Simulation summary

## Ti2GaC (R3m), (11-20) surface, 6.1 Å film
DFT-PBEsol results
E_surf: 2.5 J/m2

## Ti2WAl (P4/mmm), neutral Al-on-W antisite, 32-atom cell, from the pure elements
DFT-r2SCAN results
E_form: -0.7 eV

## monoclinic ruthenium oxide (Ru2O5) (C2/m, No. 12)
PBEsol+DMFT results
largest local d moment surviving at long times in the paramagnet: 0.182 μ_B
largest instantaneous d-shell moment m_inst: 1.669 μ_B

## orthorhombic intermetallic CaCuBi (Pnma, No. 62)
DFT-r2SCAN results
remark: doubtful: it relaxed to a cell whose proportions differ from the given one's by over 8%
E_f: -0.6 eV atom⁻¹